Computed values

[HSE06 + spin-orbit coupling] In0.75Ga0.25As0.75P0.25/InAs0.0625P0.9375 on InAs0.0625P0.9375(001): electron barrier from the first layer into the second = 0.282 eV, hole barrier from the first layer into the second = 0.327 eV, theoretical first layer's gap = 0.695 eV, theoretical second layer's gap = 1.305 eV
[HSE06 + spin-orbit coupling] Cd0.5Mg0.5Se0.9375Te0.0625/ZnxMg1−xTe (x = 0.5) on Zn0.9375Cd0.0625Te(001): electron barrier from the first layer into the second = 1.049 eV, hole barrier from the first layer into the second = -0.789 eV, theoretical first layer's gap = 2.163 eV, theoretical second layer's gap = 2.422 eV
[HSE06 + spin-orbit coupling] Zn0.0625Mg0.9375Se/Zn0.0625Cd0.9375S0.5625Se0.4375 on InP(001): electron barrier from the first layer into the second = -1.139 eV, hole barrier from the first layer into the second = -0.507 eV, theoretical first layer's gap = 3.398 eV, theoretical second layer's gap = 1.753 eV
[a dielectric-dependent hybrid + spin-orbit coupling] YInO3/LaSc0.5Lu0.5O3 on KNbO3(001) (remark: this method failed a lab check: barrier for electrons): electron barrier from the first layer into the second = 1.695 eV
[HSE06 + spin-orbit coupling] InAs1−xPx (x = 0.25)/InP1−xSbx (x = 0.125) on InP0.875Sb0.125(001): electron barrier from the first layer into the second = 0.247 eV, hole barrier from the first layer into the second = 0.109 eV, theoretical first layer's gap = 0.558 eV, theoretical second layer's gap = 0.915 eV
[HSE06 + spin-orbit coupling] In0.1875Al0.6875Ga0.125N/Al0.1875Ga0.8125N on GaN(0001): electron barrier from the first layer into the second = -0.022 eV, theoretical first layer's gap = 3.781 eV, theoretical second layer's gap = 3.572 eV
[HSE06 + spin-orbit coupling] CdS1−xTex (x = 0.0625)/In0.3125Ga0.6875As0.9375Sb0.0625 on InP(110) (remark: this method failed a lab check: barrier for electrons): electron barrier from the first layer into the second = -0.063 eV
[a dielectric-dependent hybrid + spin-orbit coupling] PbHfO3/SrZr0.75Ti0.25O3 on PbHfO3(001) (remark: this method failed a lab check: barrier for electrons): electron barrier from the first layer into the second = 0.173 eV